DFT results

self-supporting (101)-cut sheet of tetragonal anatase (I41/amd) TiO2 made up of 2 layers of cations, bare surfaces
functional: LDA on r2SCAN+rVV10 geometries
remark: not checked against measurements; these methods wrongly put other TiO2 phases below rutile
energy relative to the bulk rutile (P42/mnm) phase: 392.0 meV per cation
energy of the crystal that it was cut from relative to the bulk rutile (P42/mnm) phase: -35.8 meV per cation